{"formula": "amorphous In-Zn oxide (In:Zn = 1:1)", "case": "O atom (bonded to 1 In and 3 Zn; 3.14 Å from the defect) at an O vacancy with one H 2.3 Å away (charge -1; as H on metal; the missing O was bonded to 1 In and 3 Zn; the metals nearest to the vacant site are In at 1.9 Å, Zn at 2.0 Å, Zn at 2.2 Å, Zn at 2.2 Å and In at 3.0 Å)", "xc": "HSE06 on r²SCAN geometries", "remark": "such values missed their lab check; a learned potential made the glass; it may ionize in a larger cell; metals trap two of the electrons, and in HSE06 such forms are almost never as stable as charge +1", "quadrupole coupling C_Q of ¹⁷O [MHz]": -2.09}
{"formula": "In-Ga-Zn oxide (amorphous, 4:1:1 metal atomic ratio)", "case": "O atom (bonded to 2 In and 2 Ga; 3.96 Å from the defect) at an O vacancy holding two H (charge 0; as two H on metals; the missing O was bonded to 3 In and 1 Zn; nearest metals In at 2.2 Å, Zn at 2.2 Å, In at 2.3 Å, In at 2.5 Å and Ga at 3.2 Å)", "xc": "HSE06 on r²SCAN geometries", "remark": "such values missed their lab check; a learned potential made the glass; the sign means little, as η is near 1", "quadrupole coupling C_Q of ¹⁷O [MHz]": -3.57}
{"formula": "a-In-Ga-O (cation ratio In:Ga = 1:2)", "case": "O atom (bonded to 2 In and 2 Ga at 1.85 to 2.63 Å), pristine structure from quench run 6", "xc": "HSE06 on r²SCAN geometries", "remark": "such values missed their lab check; a learned potential made the glass", "quadrupole coupling C_Q of ¹⁷O [MHz]": 4.03}
{"formula": "amorphous In-Ga-Zn oxide (In:Ga:Zn = 10:1:1)", "case": "O atom (bonded to 2 In and 1 Zn; to 3 In and 1 Zn without the defect; 3.35 Å from the defect) at interstitial H (charge -1; as a hydroxyl; nearest metals Ga at 2.4 Å, In at 2.6 Å, In at 2.7 Å, In at 2.7 Å and In at 3.2 Å)", "xc": "LAK on r²SCAN geometries", "remark": "such values missed their lab check; a learned potential made the glass; metals trap two of the electrons, and in HSE06 such forms are almost never as stable as charge +1; includes a lasting rearrangement of the glass", "quadrupole coupling C_Q of ¹⁷O [MHz]": 4.52}
{"formula": "a-Ga-Zn-O (cation ratio Ga:Zn = 1:1)", "case": "O atom (bonded to 2 Ga and 1 Zn; 3.70 Å from the defect) at an O vacancy holding one H (charge -1; as H on metal; the missing O was bonded to 2 Ga and 1 Zn; nearest metals Ga at 1.7 Å, Ga at 2.0 Å, Zn at 2.2 Å, Ga at 3.6 Å and Ga at 3.6 Å)", "xc": "r2SCAN", "remark": "such values missed their lab check; a learned potential made the glass; metals trap two of the electrons", "quadrupole coupling C_Q of ¹⁷O [MHz]": 5.74, "field-gradient asymmetry η": 0.20}
{"formula": "In-Ga-Zn oxide (amorphous, 3:1:2 metal atomic ratio)", "case": "O atom (bonded to 1 In, 2 Ga and 1 Zn; 3.89 Å from the defect) at interstitial H (charge +1; as a hydroxyl; nearest metals In at 2.5 Å, Ga at 2.5 Å, In at 2.6 Å, In at 2.7 Å and Zn at 2.8 Å)", "xc": "LAK on r²SCAN geometries", "remark": "such values missed their lab check; a learned potential made the glass", "quadrupole coupling C_Q of ¹⁷O [MHz]": 2.79}
{"formula": "In-Ga-Zn oxide (amorphous, 1:4:1 metal atomic ratio)", "case": "O atom (of a hydroxyl; neighbours Ga at 1.93 Å (which has 5 O), Zn at 1.99 Å (3 O), In at 2.45 Å (5 O); H at 0.999 Å; 1.0 Å from the defect) at interstitial H (charge -1; as a hydroxyl; nearest metals Ga at 2.4 Å, Zn at 2.5 Å, Ga at 2.8 Å, In at 2.8 Å and Zn at 3.0 Å)", "xc": "r2SCAN", "remark": "such values missed their lab check; a learned potential made the glass; metals trap two of the electrons, and in HSE06 such forms are almost never as stable as charge +1; the sign means little, as η is near 1", "quadrupole coupling C_Q of ¹⁷O [MHz]": 4.70, "field-gradient asymmetry η": 0.95}
{"formula": "InGaZnO4 (amorphous, quench rate = 3 K/ps)", "case": "O atom (bonded to 2 In and 1 Ga; 3.84 Å from the defect) at an O vacancy (charge +2; the missing O was bonded to 1 Ga and 2 Zn; nearest metals Zn at 2.1 Å, Ga at 2.1 Å, Zn at 2.9 Å, In at 2.9 Å and Ga at 3.1 Å)", "xc": "HSE06 on r²SCAN geometries", "remark": "such values missed their lab check; a learned potential made the glass; includes a lasting rearrangement of the glass", "quadrupole coupling C_Q of ¹⁷O [MHz]": 4.87}
{"formula": "a-Ga-Zn-O (cation ratio Ga:Zn = 1:2)", "case": "O atom (bonded to 1 Ga and 3 Zn; 2.64 Å from the defect) at an O vacancy holding one H (charge -1; as H on metal; the missing O was bonded to 1 Ga and 3 Zn; nearest metals Zn at 1.3 Å, Ga at 1.7 Å, Zn at 2.0 Å, Zn at 2.1 Å and Zn at 3.2 Å)", "xc": "HSE06 on r²SCAN geometries", "remark": "such values missed their lab check; a learned potential made the glass; it may ionize in a larger cell; metals trap two of the electrons, and in HSE06 such forms are almost never as stable as charge +1", "quadrupole coupling C_Q of ¹⁷O [MHz]": 2.67}
{"formula": "In-Ga-Zn oxide (amorphous, 1:1:2 metal atomic ratio)", "case": "O atom (bonded to 1 In and 2 Zn; to 2 In and 2 Zn without the defect; 2.26 Å from the defect) at an O vacancy (charge +2; the missing O was bonded to 1 Ga and 3 Zn; nearest metals Zn at 1.7 Å, Zn at 2.4 Å, Ga at 2.4 Å, Zn at 3.0 Å and Ga at 3.3 Å)", "xc": "HSE06 on r²SCAN geometries", "remark": "such values missed their lab check; a learned potential made the glass; includes a lasting rearrangement of the glass", "quadrupole coupling C_Q of ¹⁷O [MHz]": 3.19}
{"formula": "In-Ga-Zn oxide (amorphous, 1:2:1 metal atomic ratio)", "case": "O atom (bonded to 2 In and 1 Ga; 2.90 Å from the defect) at an O vacancy holding one H (charge +1; as H on metal; the missing O was bonded to 1 In and 2 Ga; nearest metals Ga at 1.6 Å, Ga at 2.8 Å, In at 2.8 Å, In at 2.9 Å and Zn at 3.2 Å)", "xc": "r2SCAN", "remark": "such values missed their lab check; a learned potential made the glass", "quadrupole coupling C_Q of ¹⁷O [MHz]": 4.69, "field-gradient asymmetry η": 0.36}
{"formula": "a-In-Ga-O (cation ratio In:Ga = 2:1)", "case": "O atom (bonded to 3 In and 1 Ga at 2.07 to 2.20 Å), pristine structure from quench run 4", "xc": "HSE06 on r²SCAN geometries", "remark": "such values missed their lab check; a learned potential made the glass", "quadrupole coupling C_Q of ¹⁷O [MHz]": -1.76}
{"formula": "a-In-Zn-O (cation ratio In:Zn = 5:1)", "case": "O atom (bonded to 4 In at 2.17 to 2.40 Å), pristine structure from quench run 3", "xc": "r2SCAN", "remark": "such values missed their lab check; a learned potential made the glass", "quadrupole coupling C_Q of ¹⁷O [MHz]": 3.29, "field-gradient asymmetry η": 0.69}
{"formula": "In-Ga-Zn oxide (amorphous, 5:1:3 metal atomic ratio)", "case": "O atom (bonded to 2 In and 1 Zn; 3.02 Å from the defect) at interstitial H (charge +1; as a hydroxyl; nearest metals Zn at 2.3 Å, Zn at 2.4 Å, Zn at 2.6 Å, In at 2.8 Å and Zn at 3.0 Å)", "xc": "r2SCAN", "remark": "such values missed their lab check; a learned potential made the glass", "quadrupole coupling C_Q of ¹⁷O [MHz]": 4.42, "field-gradient asymmetry η": 0.14}
{"formula": "In-Ga-Zn oxide (amorphous, 2:1:2 metal atomic ratio)", "case": "O atom (bonded to 2 In, 1 Ga and 1 Zn; 2.82 Å from the defect) at an O vacancy (charge 0; the missing O was bonded to 1 Ga and 3 Zn; nearest metals Zn at 1.2 Å, Ga at 1.9 Å, Zn at 2.3 Å, Zn at 2.6 Å and Zn at 3.6 Å)", "xc": "HSE06 on r²SCAN geometries", "remark": "such values missed their lab check; a learned potential made the glass; the sign means little, as η is near 1", "quadrupole coupling C_Q of ¹⁷O [MHz]": 1.99}
{"formula": "amorphous Ga-Zn oxide (Ga:Zn = 5:1)", "case": "O atom (bonded to 2 Ga and 1 Zn; 3.95 Å from the defect) at interstitial H (charge -1; as H on metal; nearest metals Ga at 1.5 Å, Zn at 2.1 Å, Ga at 2.5 Å, Ga at 2.8 Å and Ga at 2.9 Å)", "xc": "r2SCAN", "remark": "such values missed their lab check; a learned potential made the glass; usually not the lowest form at this charge", "quadrupole coupling C_Q of ¹⁷O [MHz]": 5.73, "field-gradient asymmetry η": 0.41}
{"formula": "a-In-Zn-O (cation ratio In:Zn = 1:5)", "case": "O atom (bonded to 2 In and 2 Zn; 3.25 Å from the defect) at interstitial H (charge -1; as H on metal; nearest metals Zn at 1.7 Å, In at 1.9 Å, Zn at 2.7 Å, Zn at 2.8 Å and Zn at 3.0 Å)", "xc": "HSE06 on r²SCAN geometries", "remark": "such values missed their lab check; a learned potential made the glass; usually not the lowest form at this charge; includes a lasting rearrangement of the glass", "quadrupole coupling C_Q of ¹⁷O [MHz]": 3.02}
{"formula": "In-Ga-Zn oxide (amorphous, 2:1:3 metal atomic ratio)", "case": "O atom (bonded to 2 In and 2 Zn; 2.33 Å from the defect) at an O vacancy holding one H (charge -1; as H on metal; the missing O was bonded to 2 In and 2 Zn; nearest metals Zn at 1.7 Å, In at 1.8 Å, Zn at 2.0 Å, In at 2.4 Å and In at 3.5 Å)", "xc": "r2SCAN", "remark": "such values missed their lab check; a learned potential made the glass; it may ionize in a larger cell; metals trap two of the electrons, and in HSE06 such forms are almost never as stable as charge +1", "quadrupole coupling C_Q of ¹⁷O [MHz]": 2.38, "field-gradient asymmetry η": 0.33}
{"formula": "a-In-Ga-O (cation ratio In:Ga = 3:1)", "case": "O atom (bonded to 4 In at 2.17 to 2.24 Å), pristine structure from quench run 5", "xc": "HSE06 on r²SCAN geometries", "remark": "such values missed their lab check; a learned potential made the glass", "quadrupole coupling C_Q of ¹⁷O [MHz]": 2.17}
{"formula": "a-Ga-Zn-O (cation ratio Ga:Zn = 2:1)", "case": "O atom (bonded to 3 Ga; 3.63 Å from the defect) at interstitial H (charge -1; as a hydroxyl; nearest metals Ga at 2.4 Å, Zn at 2.5 Å, Zn at 2.7 Å, Ga at 3.2 Å and Ga at 3.2 Å)", "xc": "LAK on r²SCAN geometries", "remark": "such values missed their lab check; a learned potential made the glass; metals trap two of the electrons", "quadrupole coupling C_Q of ¹⁷O [MHz]": 5.56}
{"formula": "In-Ga-Zn oxide (amorphous, 2:3:1 metal atomic ratio)", "case": "O atom (bonded to 1 In, 2 Ga and 1 Zn; 2.75 Å from the defect) at an O vacancy with one H 2.9 Å away (charge -1; as H on metal; the missing O was bonded to 1 In and 2 Ga; the metals nearest to the vacant site are Ga at 1.4 Å, Ga at 1.6 Å, In at 2.2 Å, Ga at 2.8 Å and Ga at 3.5 Å)", "xc": "r2SCAN", "remark": "such values missed their lab check; a learned potential made the glass; metals trap two of the electrons, and in HSE06 such forms are almost never as stable as charge +1", "quadrupole coupling C_Q of ¹⁷O [MHz]": -3.11, "field-gradient asymmetry η": 0.89}
{"formula": "a-In-Ga-O (cation ratio In:Ga = 1:1)", "case": "O atom (bonded to 4 In; 3.70 Å from the defect) at an O vacancy (charge +2; the missing O was bonded to 3 In and 1 Ga; nearest metals In at 2.4 Å, In at 2.4 Å, Ga at 2.5 Å, In at 2.6 Å and Ga at 3.1 Å)", "xc": "LAK on r²SCAN geometries", "remark": "such values missed their lab check; a learned potential made the glass; includes a lasting rearrangement of the glass", "quadrupole coupling C_Q of ¹⁷O [MHz]": -0.79}
{"formula": "amorphous-phase Ga2O3", "case": "O atom (bonded to 3 Ga at 1.82 to 2.09 Å) (the lower in coupling of 2 such), pristine structure from quench run 6", "xc": "r2SCAN", "remark": "such values missed their lab check; a learned potential made the glass", "quadrupole coupling C_Q of ¹⁷O [MHz]": 4.41, "field-gradient asymmetry η": 0.52}
{"formula": "In-Ga-Zn oxide (amorphous, 3:2:1 metal atomic ratio)", "case": "O atom (bonded to 3 In; 2.84 Å from the defect) at interstitial H (charge -1; as a hydroxyl; nearest metals Ga at 2.3 Å, In at 2.3 Å, In at 2.6 Å, In at 2.9 Å and Ga at 2.9 Å)", "xc": "r2SCAN", "remark": "such values missed their lab check; a learned potential made the glass; it may ionize in a larger cell; metals trap two of the electrons, and in HSE06 such forms are almost never as stable as charge +1", "quadrupole coupling C_Q of ¹⁷O [MHz]": 5.58, "field-gradient asymmetry η": 0.14}